Computed values

AlSc₃Ru₂ (#123) was studied in WC, where its density of states within about 0.2 eV of the Fermi level equals 0.506 states/eV per atom. Within PET-OMAD-S (machine-learned potential), ordered CdS₀.₅Te₀.₅ (#122) is found to have a volume of 29.1 Å³ per atom. Sr₂HfS₄ (#55) was studied in r2SCAN+D3(BJ), where its calculated band gap equals 1.87 eV. Ge4SSe2Te (C2/m) was studied in HSE06, where its formation energy equals -0.09 eV per atom. AlB2-type BaGa₂ was studied in HSE12s, where its lowest optical phonon at the zone centre (negative if imaginary) equals 78.36 cm⁻¹. Within MACE-MPA-0 (machine-learned potential), ordered Sn₀.₃Si₀.₇ (#160) is found to have a formation energy of 0.13 eV per atom. Within r²SCAN, La₃CuN (#123) is found to have a resistivity at 300 K of 75.2 μΩ cm. Within PBEsol, ordered Mg₀.₄Zn₀.₆S (#160) (+1.12% shear strain between [1-100] and [11-20]) (remark: without LO-TO splitting) is found to have a highest zone-center phonon frequency of 393 cm⁻¹.